Relaxed structures from a DFT study of a free-standing (110) film of 6 cation layers cut from rutile (P42/mnm) TiO2; 2×1 cell, bare, doped with 1 Si for Ti per 38 Å² cell

They can include metastable forms, forms that only their symmetry keeps from distorting, and reference structures, such as a clean host or a free molecule. Many lattices were held, and may come from another functional. Learned potentials proposed many of the starting structures, and made any amorphous part.

A film (48 O, 1 Si and 23 Ti atoms), relaxed in r2SCAN+rVV10:
72
Lattice="5.9013 0 0 0 6.4826 0 0 0 33.1" pbc="T T F"
O 2.94 3.242 7.003
O 5.891 3.242 7.003
Ti 1.464 3.242 8.061
Ti 4.415 3.242 8.061
O 1.465 1.222 8.173
O 4.416 1.222 8.173
O 1.465 5.262 8.172
O 4.416 5.262 8.172
Ti 2.94 0.001 8.516
Ti 5.891 0.001 8.514
O 2.94 3.241 9.553
O 5.891 3.242 9.553
O 2.94 0.001 10.305
O 5.891 0.001 10.305
Ti 2.941 3.241 11.372
Ti 5.892 3.241 11.372
O 1.466 1.957 11.554
O 4.416 1.957 11.554
O 1.465 4.526 11.552
O 4.416 4.526 11.552
Ti 1.462 6.481 11.713
Ti 4.418 6.481 11.713
O 2.94 6.481 12.863
O 5.891 6.48 12.86
O 2.942 3.247 13.553
O 5.892 3.248 13.553
Ti 1.468 3.245 14.728
Ti 4.421 3.245 14.729
O 1.466 1.266 14.839
O 4.416 1.266 14.839
O 1.468 5.223 14.851
O 4.415 5.223 14.851
Ti 2.941 0.007 14.973
Ti 5.892 0.004 15.012
O 2.941 3.237 16.1
O 5.891 3.238 16.101
O 2.941 0.024 16.852
O 5.892 0.016 16.858
Ti 2.94 3.254 17.966
Ti 5.891 3.257 17.973
O 1.465 1.983 18.12
O 4.417 1.983 18.12
O 1.463 4.522 18.08
O 4.418 4.522 18.08
Ti 1.488 0.012 18.214
Ti 4.392 0.012 18.214
O 2.941 6.454 19.382
O 5.892 6.481 19.419
O 2.94 3.305 20.066
O 5.891 3.318 20.086
O 1.488 1.307 21.327
O 4.393 1.307 21.328
Ti 1.475 3.237 21.251
Ti 4.402 3.237 21.251
Ti 5.891 6.459 21.412
O 1.427 5.242 21.476
O 4.455 5.242 21.476
Ti 2.94 0.047 21.686
O 5.891 3.094 22.648
O 2.94 3.278 22.582
O 2.941 0.114 23.437
O 5.892 0.418 23.395
Si 5.891 2.043 23.9
Ti 2.94 3.417 24.426
O 1.41 2.029 24.689
O 4.471 2.029 24.689
O 1.613 4.607 24.701
O 4.268 4.607 24.7
Ti 1.509 6.41 25.025
Ti 4.374 6.41 25.024
O 5.892 6.482 26.006
O 2.941 0.142 26.097

A film (48 O, 1 Si and 23 Ti atoms), relaxed in r2SCAN+rVV10:
72
Lattice="5.9013 0 0 0 6.4826 0 0 0 32.9" pbc="T T F"
O 0.003 3.234 6.99
O 2.953 3.234 6.99
Ti 1.478 3.232 8.048
Ti 4.429 3.232 8.048
O 1.478 1.213 8.16
O 4.428 1.213 8.16
O 1.478 5.252 8.165
O 4.428 5.252 8.165
Ti 0.002 6.474 8.505
Ti 2.953 6.474 8.506
O 0.002 3.233 9.538
O 2.953 3.233 9.539
O 0.002 6.48 10.294
O 2.953 6.48 10.294
Ti 0.003 3.24 11.354
Ti 2.953 3.24 11.356
O 1.478 1.955 11.544
O 4.429 1.955 11.544
O 1.477 4.522 11.539
O 4.428 4.522 11.539
Ti 1.478 0 11.704
Ti 4.428 0 11.704
O 0.002 6.48 12.851
O 2.953 6.479 12.851
O 0.002 3.243 13.544
O 2.953 3.243 13.545
Ti 1.476 3.243 14.714
Ti 4.43 3.243 14.714
O 1.478 1.265 14.836
O 4.428 1.265 14.836
O 1.478 5.219 14.839
O 4.429 5.219 14.839
Ti 0.003 0.002 14.992
Ti 2.954 0.001 14.992
O 0.003 3.243 16.097
O 2.953 3.242 16.093
O 0.003 0.003 16.846
O 2.954 0.002 16.846
Ti 2.953 3.244 17.944
Ti 0.003 3.244 17.961
O 1.479 1.979 18.102
O 4.429 1.979 18.102
O 1.479 4.51 18.103
O 4.427 4.51 18.103
Ti 1.479 0.003 18.22
Ti 4.43 0.003 18.219
O 0.003 0.002 19.386
O 2.954 0.008 19.39
O 0.003 3.241 20.104
O 2.954 3.241 20.093
Ti 1.494 3.233 21.251
Ti 4.413 3.233 21.252
O 1.471 1.283 21.382
O 4.437 1.283 21.382
O 1.481 5.205 21.373
O 4.427 5.205 21.373
Ti 0.003 6.477 21.547
Ti 2.953 6.474 21.542
O 2.954 3.234 22.662
O 0.004 3.27 22.657
O 2.954 0.008 23.364
O 0.003 6.458 23.37
Si 2.954 3.217 24.338
Ti 0.004 3.409 24.414
O 1.626 2.078 24.694
O 4.283 2.078 24.693
O 1.632 4.389 24.679
O 4.275 4.389 24.68
Ti 1.51 0.093 24.825
Ti 4.398 0.092 24.825
O 0.003 6.471 25.856
O 2.954 6.48 25.91

A film (48 O, 1 Si and 23 Ti atoms), relaxed in r2SCAN+rVV10:
72
Lattice="5.9013 0 0 0 6.4826 0 0 0 32.9" pbc="T T F"
O 0.006 3.26 6.978
O 2.956 3.26 6.978
Ti 1.481 3.262 8.036
Ti 4.432 3.262 8.036
O 1.481 1.241 8.159
O 4.432 1.241 8.159
O 1.481 5.28 8.155
O 4.432 5.28 8.155
Ti 0.006 0.02 8.501
Ti 2.957 0.02 8.501
O 0.005 3.259 9.526
O 2.956 3.259 9.526
O 0.006 0.012 10.289
O 2.957 0.012 10.289
Ti 0.006 3.251 11.341
Ti 2.956 3.251 11.342
O 1.481 1.97 11.528
O 4.432 1.97 11.528
O 1.481 4.536 11.532
O 4.431 4.536 11.533
Ti 1.482 0.008 11.698
Ti 4.432 0.008 11.698
O 0.006 0.012 12.844
O 2.956 0.012 12.844
O 0.003 3.249 13.532
O 2.954 3.249 13.533
Ti 1.476 3.248 14.701
Ti 4.428 3.248 14.701
O 1.479 1.273 14.83
O 4.43 1.273 14.83
O 1.48 5.226 14.827
O 4.43 5.226 14.827
Ti 0.003 0.007 14.987
Ti 2.954 0.007 14.987
O 2.955 3.249 16.082
O 0.004 3.251 16.083
O 0.005 0.004 16.839
O 2.956 0.005 16.839
Ti 0.002 3.248 17.94
Ti 2.953 3.244 17.935
O 1.478 1.982 18.09
O 4.431 1.982 18.09
O 1.481 4.512 18.095
O 4.427 4.512 18.095
Ti 1.481 0.004 18.215
Ti 4.432 0.004 18.218
O 0.007 0.004 19.381
O 2.956 0.012 19.386
O 0 3.247 20.086
O 2.952 3.232 20.085
Ti 1.482 3.233 21.223
Ti 4.424 3.228 21.243
O 1.483 1.283 21.39
O 4.44 1.284 21.375
O 1.497 5.202 21.375
O 4.431 5.204 21.367
Ti 2.971 0.006 21.556
Ti 0.018 6.462 21.556
O 5.889 3.243 22.643
O 2.95 3.26 22.651
O 3.014 0.027 23.385
O 0.023 6.428 23.361
Si 2.745 3.506 24.261
Ti 5.836 3.286 24.427
O 1.531 4.559 24.596
O 1.774 2.205 24.741
O 4.168 4.264 24.728
O 4.837 1.869 24.814
Ti 4.546 0.024 24.863
Ti 1.615 0.123 24.851
O 3.03 0.024 25.922
O 0.117 6.285 25.888

A film (48 O, 1 Si and 23 Ti atoms), relaxed in r2SCAN+rVV10:
72
Lattice="5.9013 0 0 0 6.4826 0 0 0 32.9" pbc="T T F"
O 2.943 3.244 7.022
O 5.894 3.244 7.022
Ti 1.469 3.245 8.08
Ti 4.419 3.245 8.08
O 1.467 1.224 8.196
O 4.417 1.224 8.195
O 1.467 5.264 8.196
O 4.418 5.264 8.195
Ti 2.942 0.003 8.537
Ti 5.892 0.003 8.537
O 2.942 3.244 9.57
O 5.891 3.244 9.57
O 2.942 0.002 10.326
O 5.89 0.002 10.326
Ti 2.94 3.243 11.388
Ti 5.891 3.243 11.388
O 1.465 1.959 11.57
O 4.416 1.959 11.574
O 1.465 4.527 11.57
O 4.415 4.527 11.574
Ti 1.464 0.001 11.73
Ti 4.415 0.001 11.735
O 2.938 0.002 12.879
O 5.893 0.002 12.879
O 2.934 3.243 13.576
O 5.895 3.243 13.576
Ti 1.463 3.243 14.749
Ti 4.414 3.243 14.748
O 1.464 1.266 14.87
O 4.415 1.265 14.853
O 1.464 5.22 14.871
O 4.415 5.221 14.854
Ti 2.941 0.001 15.01
Ti 5.889 0.002 15.01
O 2.951 3.243 16.129
O 5.877 3.243 16.129
O 2.959 0.003 16.865
O 5.87 0.002 16.865
Ti 0.001 3.245 17.994
Ti 2.925 3.243 17.995
O 1.464 1.972 18.09
O 1.463 4.516 18.089
Ti 1.463 0.002 18.221
Ti 4.414 0.003 18.244
O 4.415 1.99 18.194
O 4.414 4.498 18.193
O 2.928 0.002 19.393
O 5.901 0.003 19.393
O 0.132 3.247 20.131
O 2.795 3.246 20.13
Ti 4.415 3.243 21.068
O 4.414 1.303 21.35
Si 1.464 3.24 21.282
O 1.465 1.355 21.358
O 1.464 5.14 21.361
O 4.415 5.191 21.353
Ti 2.918 0.007 21.527
Ti 0.003 6.481 21.528
O 0.131 3.246 22.507
O 2.797 3.247 22.507
O 2.93 0.009 23.343
O 5.9 0.009 23.343
Ti 0.002 3.251 24.304
Ti 2.927 3.251 24.304
O 4.415 2.032 24.62
O 4.415 4.47 24.618
O 1.465 2.034 24.695
O 1.465 4.469 24.691
Ti 1.465 0.011 24.827
Ti 4.416 0.011 24.806
O 2.948 0.009 25.878
O 5.883 0.009 25.878

A film (48 O, 1 Si and 23 Ti atoms), relaxed in r2SCAN+rVV10:
72
Lattice="5.9013 0 0 0 6.4826 0 0 0 32.8" pbc="T T F"
O 2.946 3.22 7.003
O 5.896 3.22 7.003
Ti 1.471 3.217 8.062
Ti 4.422 3.217 8.062
O 1.47 1.199 8.181
O 4.42 1.199 8.181
O 1.47 5.239 8.185
O 4.42 5.239 8.185
Ti 2.945 6.46 8.527
Ti 5.895 6.46 8.526
O 2.945 3.22 9.551
O 5.895 3.22 9.551
O 2.944 6.467 10.316
O 5.895 6.467 10.315
Ti 2.944 3.231 11.368
Ti 5.895 3.231 11.368
O 1.469 1.942 11.557
O 4.419 1.942 11.557
O 1.468 4.51 11.552
O 4.419 4.51 11.552
Ti 1.467 6.475 11.723
Ti 4.42 6.475 11.723
O 2.944 6.468 12.873
O 5.894 6.467 12.87
O 2.943 3.228 13.546
O 5.894 3.228 13.546
Ti 1.467 3.229 14.717
Ti 4.418 3.229 14.717
O 1.47 1.249 14.853
O 4.417 1.249 14.852
O 1.471 5.206 14.853
O 4.417 5.206 14.853
Ti 2.944 6.47 15.004
Ti 5.895 6.469 15.016
O 2.943 3.226 16.087
O 5.894 3.229 16.088
O 2.944 6.47 16.877
O 5.894 6.469 16.865
Ti 2.944 3.228 17.946
Ti 5.895 3.235 17.948
O 1.466 1.959 18.094
O 4.422 1.959 18.094
O 1.469 4.497 18.093
O 4.418 4.497 18.093
Ti 1.478 6.477 18.238
Ti 4.409 6.477 18.239
O 2.944 6.47 19.45
O 5.895 6.464 19.401
O 2.944 3.231 20.037
O 5.895 3.241 20.066
Ti 1.491 3.384 21.202
Ti 4.397 3.384 21.202
O 4.287 1.192 21.35
O 1.612 5.245 21.333
O 4.277 5.245 21.333
O 1.601 1.192 21.35
Si 2.945 0.01 21.516
Ti 5.895 0.197 21.486
O 2.945 3.228 22.579
O 5.895 3.215 22.556
O 2.945 6.451 23.231
O 5.896 6.445 23.269
Ti 2.945 3.201 24.37
Ti 5.896 3.212 24.367
O 1.465 1.991 24.682
O 4.426 1.991 24.682
O 1.467 4.422 24.692
O 4.424 4.422 24.692
Ti 1.483 6.445 24.728
Ti 4.411 6.445 24.729
O 2.946 6.45 25.797
O 5.897 6.451 25.78

A film (48 O, 1 Si and 23 Ti atoms), relaxed in r2SCAN+rVV10:
72
Lattice="5.9013 0 0 0 6.4826 0 0 0 32.8" pbc="T T F"
O 2.924 3.231 6.976
O 5.881 3.231 6.976
Ti 1.452 3.228 8.036
Ti 4.403 3.227 8.033
O 1.452 1.209 8.131
O 4.403 1.208 8.116
O 1.452 5.248 8.138
O 4.403 5.249 8.122
Ti 2.93 6.47 8.462
Ti 5.876 6.47 8.461
O 2.939 3.229 9.527
O 5.866 3.229 9.527
O 2.947 6.478 10.251
O 5.859 6.478 10.251
Ti 2.916 3.238 11.351
Ti 5.889 3.238 11.351
O 1.452 1.947 11.487
O 1.452 4.526 11.481
O 4.404 1.964 11.579
O 4.403 4.508 11.573
Ti 1.454 6.481 11.641
Ti 4.404 6.481 11.67
O 2.917 6.477 12.791
O 5.89 6.476 12.791
O 0.115 3.243 13.546
O 2.789 3.243 13.546
Ti 4.403 3.255 14.506
O 4.404 1.273 14.747
Si 1.452 3.28 14.719
O 4.403 5.201 14.747
O 1.45 1.314 14.756
O 1.449 5.148 14.758
Ti 0.034 0.007 14.9
Ti 2.951 0.015 14.901
O 0.122 3.241 15.92
O 2.782 3.242 15.92
O 2.921 0.002 16.746
O 5.89 0.002 16.748
Ti 2.92 3.241 17.779
Ti 5.889 3.242 17.779
O 4.405 1.985 17.912
O 4.404 4.501 17.911
O 1.454 1.977 17.988
O 1.454 4.509 17.984
Ti 1.455 0 18.131
Ti 4.407 6.482 18.097
O 2.944 0.001 19.28
O 5.867 0.002 19.281
O 2.934 3.248 19.939
O 5.873 3.247 19.939
Ti 1.452 3.242 21.082
Ti 4.402 3.242 21.091
O 1.453 1.29 21.26
O 4.403 1.29 21.27
O 1.453 5.205 21.265
O 4.404 5.205 21.276
Ti 2.929 0.003 21.462
Ti 5.878 0.003 21.462
O 2.924 3.247 22.499
O 5.883 3.247 22.499
O 2.926 0.013 23.276
O 5.881 0.013 23.276
Ti 2.929 3.255 24.287
Ti 5.88 3.255 24.287
O 1.454 2.034 24.638
O 4.404 2.033 24.635
O 1.454 4.477 24.633
O 4.404 4.477 24.63
Ti 1.454 0.016 24.766
Ti 4.404 0.016 24.765
O 2.929 0.013 25.824
O 5.879 0.013 25.824

A film (48 O, 1 Si and 23 Ti atoms), relaxed in r2SCAN+rVV10:
72
Lattice="5.9013 0 0 0 6.4826 0 0 0 32.9" pbc="T T F"
O 0.042 3.239 7.027
O 2.993 3.239 7.025
Ti 1.518 3.238 8.084
Ti 4.466 3.238 8.084
O 1.518 1.219 8.187
O 4.468 1.219 8.186
O 1.518 5.259 8.188
O 4.468 5.259 8.188
Ti 0.042 6.48 8.526
Ti 2.993 6.48 8.526
O 0.043 3.239 9.574
O 2.994 3.24 9.578
O 0.043 0 10.316
O 2.994 0 10.316
Ti 0.043 3.245 11.39
Ti 2.994 3.245 11.404
O 1.518 1.957 11.574
O 4.471 1.957 11.574
O 1.517 4.525 11.573
O 4.471 4.525 11.573
Ti 1.52 0.005 11.72
Ti 4.47 0.005 11.721
O 0.044 0 12.867
O 2.994 6.482 12.866
O 0.044 3.239 13.593
O 2.994 3.239 13.588
O 1.522 1.26 14.85
O 4.465 1.26 14.849
Ti 1.513 3.232 14.766
Ti 4.482 3.232 14.77
O 1.521 5.219 14.85
O 4.466 5.22 14.85
Ti 0.042 6.469 14.982
Ti 2.993 6.481 14.984
O 2.993 3.247 16.118
O 0.041 3.241 16.173
O 0.042 0.011 16.836
O 2.993 6.477 16.857
Si 0.041 3.252 17.916
Ti 2.992 3.466 17.944
O 1.379 2.047 18.069
O 4.605 2.046 18.069
O 1.384 4.442 18.059
O 4.599 4.442 18.06
Ti 1.494 0.155 18.188
Ti 4.49 0.155 18.188
O 2.992 0.019 19.346
O 0.042 0.016 19.372
O 0.041 3.25 19.953
O 2.992 3.25 20
Ti 1.506 3.251 21.139
Ti 4.477 3.251 21.139
O 1.517 1.295 21.328
O 4.467 1.295 21.328
O 1.518 5.203 21.327
O 4.466 5.203 21.327
Ti 0.04 0.006 21.511
Ti 2.991 0.01 21.511
O 0.041 3.249 22.535
O 2.992 3.248 22.548
O 0.041 0.008 23.33
O 2.991 0.01 23.329
Ti 0.04 3.252 24.334
Ti 2.991 3.252 24.333
O 1.512 2.031 24.682
O 4.469 2.031 24.682
O 1.513 4.472 24.681
O 4.469 4.472 24.681
Ti 1.515 0.011 24.815
Ti 4.466 0.011 24.815
O 0.04 0.01 25.875
O 2.991 0.01 25.875
